Within DFT-r2SCAN, SmCu2Ga2 in P4/nmm is found to have a bulk modulus of 102 GPa.
Ba3PdAs2 in Pnma was studied in DFT-r2SCAN, where its bulk modulus equals 36 GPa.
Ba1 Cl4 Cs2 in I-42d was studied in r2SCAN+rVV10, where its bulk modulus equals 25 GPa.
Mn2 Ni1 in Pnma was studied in r2SCAN+rVV10, where its bulk modulus equals 121 GPa.
MgNi6Si4 in R-3m was studied in DFT-r2SCAN, where its bulk modulus equals 183 GPa.
Within DFT-r2SCAN, kesterite Cu2ZnSiS4 in I-4 is found to have a bulk modulus of 87 GPa.
Within r2SCAN+rVV10, InGeSe3 in R-3 is found to have a bulk modulus of 32 GPa.
Bi3 O3 S1 in R-3 was studied in DFT-r2SCAN, where its bulk modulus equals 30 GPa.